Calculated properties

With r2SCAN ΔSCF on HSE06 geometries, we obtain for a Si atom (bonded to 3 O at 1.60 to 1.66 Å and 1 N at 1.78 Å; 2.4 Å from the defect's centre; 1.1 Å into the amorphous SiO2 from the interface at the N face (000-1) of GaN) at an O vacancy (charge +2; 1.3 Å into the amorphous SiO2 from the interface at the N face (000-1) of GaN) in a stack of SiO2/GaN (polar faces) (remark: atoms' shifts narrowly missed their lab check; one small model of the interface; includes a wider rearrangement of the stack; the frozen core made Si's shifts 12% too large in test molecules) a Si 2p core-level shift relative to the same atom in the defect-free structure of 1.75 eV.
With HISS, we obtain for nitrogen substituting for oxygen (NO) in bixbyite indium oxide (overall spin moment 2 μB when the defect charge is +3, 1 μB when it is +2) (remark: from an extrapolated curve; such barriers missed their lab check, and real ones can be far lower) a classical barrier for electron capture at charge state +3 (configuration-coordinate diagram) of 0.01 eV.
Calculations on a pair made of a vacancy on the oxygen sublattice and magnesium substituting for titanium (VO–MgTi) in rutile titanium dioxide (P42/mnm) (charge -1, spin 1/2, about C1 symmetry, nucleus: Mg with 5 O at 1.95 to 2.04 Å, part of the defect, 3.38 Å from the atom with the most spin) with PBEsol on HSE06 geometries yield a ²⁵Mg quadrupolar coupling constant C_Q of 10.8 MHz and a N↑ − N↓ in the atom's Voronoi cell of 0.000 electrons.
Calculations on the band of the torsion of OH bonded to Si (mixed with the bend of OH bonded to Hf; the higher in wavenumber of 2 such; one mode per cell) at the reacting site before the step O-Hf(C5H5)(OH)2* + H2O → O-Hf(OH)3* + CpH (earlier: HfCp(NMe2)3 binds at O-H and loses NMe2 as HNMe2, then H2O replaces the grafted group's NMe2 with OH, releasing HNMe2 (twice)) on low-cristobalite SiO2(101) (single-silanol coverage: 4.9 nm⁻²) (lateral cell size 1.6 nm²) with PBEsol (remark: such values missed their lab check in r2SCAN+rVV10) yield a harmonic frequency of 922 1/cm.
Calculations on manganese-doped wurtzite ZnO (16.7% of cation sites) (cell relaxed to zero stress, single Zn40Mn8O48 SQS, all units switched together via the layered hexagonal phase) with r2SCAN+rVV10 (remark: not checked against measurements; a structure has almost no gap, so the k-mesh may be too coarse; an electronic state is unsure; sensitive to the k-mesh or electronic state) yield an energy barrier for polarization reversal of 88.9 meV per formula unit and an E_reversed − E_initial (dopants fixed in place) of 0.0 meV per formula unit.
Calculations on H atom transfer from adsorbed H2O to the Al-terminated Ni2Al3(10-11) surface, leaving OH* with r2SCAN+rVV10//rev-vdW-DF2 (remark: not checked against measurements) yield a reaction energy at infinite separation of the adsorbed species of -1.59 eV.
With TASK, we obtain for S_N at an interfacial N dangling bond with Al2Ga back-bonds in SiO2 on the polar faces of Al0.25Ga0.75N (1.0 Å deep in Al0.25Ga0.75N, interface 2, N-face (000-1) Al0.25Ga0.75N/SiO2) (remark: one site in one model; one charge is only metastable; the defect moves or rebonds away from this site; the same calculation in HSE06 missed its lab check) a +2/+1 CTL relative to the Al0.25Ga0.75N VBM of -0.71 eV.
With PBEsol, we obtain for the band of the N-H stretch of hydrogen-bonded NH2 bonded to Hf and Si (one mode per cell) at the reacting site before the step N-HfCl3* + NH3 → N-HfCl2(NH2)* + HCl (earlier: HfCl4 binds at N-H and loses Cl as HCl) on β-Si3N4(0001) with surface densities of 6.0 nm⁻² for NH2 and 6.0 nm⁻² for NH (lateral cell size 1.5 nm²) (remark: not checked against measurements) a per-cell infrared absorption intensity for light polarized normal to the surface of 43 km/mol.
Calculations on the band of the bend of CH bonded to two C and three Mo (mixed with the bend of CH bonded to two C, Mo and Pt; the 2nd highest in wavenumber of 4 such; one mode per cell) at the reacting site after the step Pt(MeCp)Me3 → Pt(MeCp)Me2* + Me* on pristine Mo(110) slab (lateral cell size 1.1 nm²) with rev-vdW-DF2 (remark: such values missed their lab check in r2SCAN+rVV10; other bonds also changed, which the equation doesn't show; the product may have lower forms) yield a harmonic frequency of 1050 1/cm.
With HSE06, we obtain for a pair made of hydrogen at an interstitial site and hafnium substituting for aluminum (H(i)–Hf(Al)) in theta-alumina (charge -1, spin 1/2, on the Al site with 6 O at a mean 1.93 Å, about Cs symmetry, nucleus: Al with 6 O at 1.86 to 2.06 Å, 3.13 Å from the atom with the most spin, mean of 2 alike) a quadrupole coupling constant C_Q(²⁷Al) of 5.14 MHz, an electric field gradient asymmetry parameter of 0.40, a N↑ − N↓ in the atom's Voronoi cell of 0.004 electrons, a spin-up minus spin-down s occupation in the atom's PAW sphere of 0.002 electrons and a local p-channel spin population (PAW-sphere projection) of 0.001 electrons.
With ωB97M-V//r2SCAN+rVV10, we obtain for the reaction O-H* + InMe3 → O-InMe2* + CH4 (first ligand exchange) on GaAs(110) surface with every top-layer Ga capped by one OH and every top-layer As capped by one H (1.35 nm² slab cell) (remark: not checked against measurements) an energy of adsorption before reaction, with negative values for bound states of -1.10 eV, an energy of the separated products relative to the separated reactants of -1.66 eV, an energy of the adsorbed products relative to the separated reactants, before desorption of -1.85 eV and an energy needed to release the adsorbed product into the gas phase of 0.19 eV.
With PBEsol ΔSCF on r2SCAN+rVV10 geometries, we obtain for a surface F atom (bonded to Si of the adsorbate; 0.1 Å below the adsorbate-free surface's top heavy atom) beside reacted trisilylamine (split into FH8NSi3 (with F from the slab, with no bond to the surface) and H (on Si)) on F–Si(100)(2×1) with one Si–F bond per dimer atom (0.85 nm⁻² coverage) (remark: its lab check passed, but had no case like this; other products may be lower) a F 1s core ionization energy (relative to the vacuum level of the surface with no adsorbate, calibrated using one experimental peak) of 691.76 eV.
Calculations on a surface O atom (bonded to 2 Hf, and to S of the adsorbate; accepting an H bond from O; 2.1 Å below the adsorbate-free surface's top heavy atom) beside adsorbed atomic S on amorphous HfO2 with 6.7 OH groups/nm² (0.84 nm⁻² coverage) with PBEsol ΔSCF on r2SCAN+rVV10 geometries (remark: its lab check passed, but had no case like this; one small patch, and a learned potential made the glass; a bond of the surface opens) yield an O 1s core ionization energy (relative to the vacuum level of the surface with no adsorbate, calibrated using one experimental peak) of 536.16 eV and a binding energy offset of the oxygen 1s photoemission peak from the substrate's own peak of 1.64 eV.
Calculations on silver substituting for titanium (AgTi) in tetragonal strontium titanate (charge -2, spin 1/2, about Ci symmetry, nucleus: O with 1 Ti at 1.80 Å, 1 Ag at 2.15 Å and 3 Sr at 2.53 to 2.98 Å, 2.15 Å from the atom with the most spin, mean of 2 alike) with HSE06 (remark: some of the distortion may be the host's own) yield a ¹⁷O HFC principal value A_ii (lowest in magnitude) of -33.7 MHz, an intermediate-magnitude principal value of the ¹⁷O hyperfine tensor of -33.8 MHz, a largest-magnitude principal value of the ¹⁷O hyperfine tensor of -66.6 MHz and an A_iso^core(¹⁷O) of 8.92 MHz.
Calculations on Br bound to the Si vacancy in dinickel silicide (Ni2Si) (Pnma) (Br at a site neighboring 10 Ni) with r2SCAN (remark: not checked against measurements; the whole cell distorts with the interstitial, so it may depend much on the cell's size; the small cell strains the interstitial, raising its energy) yield a binding energy E_b between the vacancy and the Br interstitial (zero-point vibrations omitted, positive if binding is favourable) of 5.14 eV and an interstitial Br–vacancy binding energy including zero-point energy (positive = attractive) of 5.14 eV.
With r2SCAN-D4/SMD//B3LYP-D4, we obtain for aqueous-phase Si–Si bond scission in the Si(SiH3)2F-SiH3 cluster model of Si through acid hydrolysis by H3O⁺ (3 additional explicit H₂O, etchant at 1 mol L⁻¹, associative reaction path) (remark: this method missed its lab check; the change with temperature is unreliable; probably too high, as the hydronium must stay beside the bond) a log10 of the pseudo-first-order Eyring rate constant per bond in s⁻¹ at 80 °C and 1 mol/L etchant of -12.8 and a log10 of the pseudo-first-order Eyring rate constant per bond in s⁻¹ at 160 °C and 1 mol/L etchant of -10.1.
Calculations on cyclo[CH(SiI2)CHCHCHCH] adsorbed on Sc/Si-terminated ScSi(010) (axes c < a < b) with r2SCAN+rVV10//rev-vdW-DF2 (remark: the same calculation in rev-vdW-DF2 missed its lab check; some starts fell apart, so it may be short-lived) yield a formation energy with HI(g), SiH4(g), CH4(g) and H2(g) as reference species of 2.37 eV.
Calculations on isolated Ni_ad on Ir(111) (biaxial tension, ε = 3%) with transition-state theory on RPBE with r2SCAN+rVV10's prefactor (remark: not checked against measurements) yield a hopping rate per path in the easiest direction at 25 °C of 1.4e+07 s⁻¹, a hopping rate per path in the easiest direction at 100 °C of 1.7e+08 s⁻¹, a hopping rate per path in the easiest direction at 250 °C of 3.1e+09 s⁻¹ and a hopping rate per path in the easiest direction at 400 °C of 1.5e+10 s⁻¹.
Calculations on gaseous CrO2(OH) (name: hydroxodioxochromium) with G0W0@ωB97X-D3(BJ)//ωB97X-D3(BJ) (remark: not checked against measurements) yield a binding energy of occupied level 7 counted down from the HOMO, degenerate levels counted once of 14.1 eV, a binding energy of occupied level 8 counted down from the HOMO, degenerate levels counted once of 14.6 eV, a binding energy of occupied level 9 counted down from the HOMO, degenerate levels counted once of 14.9 eV, a binding energy of occupied level 10 counted down from the HOMO, degenerate levels counted once of 15.1 eV, a binding energy of occupied level 11 counted down from the HOMO, degenerate levels counted once of 18.1 eV and a binding energy of occupied level 12 counted down from the HOMO, degenerate levels counted once of 28.7 eV.
With PBEsol on r2SCAN+rVV10 geometries, we obtain for a free-standing (100) slab of tetragonal (P42/nmc) Hf0.5Zr0.5O2 with 3 cation layers (Miller indices referred to a 3.6 × 3.6 × 5.2 Å cell, alternating Hf and Zr planes, clean surface) (remark: not checked against measurements; the film left that phase as it relaxed, and what it became depends on the search) an absolute electrostatic potential energy difference between the vacuum regions on either side of the slab of 0.41 eV.
With LDA on r2SCAN+rVV10 geometries, we obtain for the 180° domain wall on (100) in polar orthorhombic (Pca21) Hf0.5Zr0.5O2 (with the tetragonal pattern kept and the polar layers shifted by half a cell, cations ordered in planes that alternate along c, at -2% biaxial strain across the polar axis) (remark: not checked against measurements; no true barrier, as the top lies below an end in this method) a barrier for rigid one-step wall motion, O staying in its cation tetrahedron of -2.0 mJ/m².
With ωB97X-D3(BJ), we obtain for the transition state of the gas-phase ligand metathesis of SiHF3 with AlH3 yielding SiH2F2 and AlH2F (singlet pathway) a distance between the Al and F atoms of the bond being made of 1.84 Å and a BO_Mayer(Al–F) of the forming bond of 0.54.
Calculations on a C atom (in C5H13O2Si; bonded to 3 H and O; one of 2 alike) of reacted Si(nPr)(OMe)3 (split into C5H13O2Si (on W) and CH3O (on W)) on pristine tungsten (110) substrate (0.67 nm⁻² coverage) with RPBE ΔSCF on r2SCAN+rVV10 geometries (remark: not checked against measurements; other products may be lower) yield a core-level C 1s binding-energy shift (relative to C bonded to 3 H and O in gaseous Si(nPr)(OMe)3, a mean over 3 such atoms, after adding the adsorbate-free surface's work function) of -1.05 eV.
Calculations on iridium substituting for aluminum (IrAl) in wurtzite aluminum nitride (charge -2, spin 1, about C3v symmetry, nucleus: Ir with 4 N at 2.03 to 2.25 Å, part of the defect and with the most spin) with HSE06 (remark: transition-metal guests' couplings missed their lab check; much of the isotropic part may be the PAW potential's error; the PAW potential made test molecules' isotropic parts too large; the orbital term is left out, and may be large; the isotropic part lacks core polarization; in a test radical the isotropic part was over 25% off the all-electron value) yield a smallest-magnitude principal value of the ¹⁹³Ir hyperfine tensor of -40.7 MHz, a principal ¹⁹³Ir hyperfine coupling constant (second largest in magnitude) of -40.7 MHz and an iridium-193 hyperfine tensor eigenvalue with the largest absolute value of -54.4 MHz.